Q: What does DFT (r2SCAN) give for O8Sb2Sr3 (R-3m, #166) ((0001) biaxial strain, ε∥ = +2%, ε⊥ = 0)?
A: The mean distance to the closest neighbouring atom is 2.018 angstrom, the d_min(Sb–first shell) is 1.869 angstrom and the maximum first-shell bond length around antimony is 1.892 angstrom.